| Compound | Symmetry | System | Method | Result |
|---|---|---|---|---|
| calcium iridate | - | (001) thin film, thickness: approx. 10 Å | HSE06 | calculated Eg 0.00 eV |
| SrSn2Ge2 | P-3m1 | (10-11) surface, 10.6 Å thin film | PBEsol | WF 3.90 eV |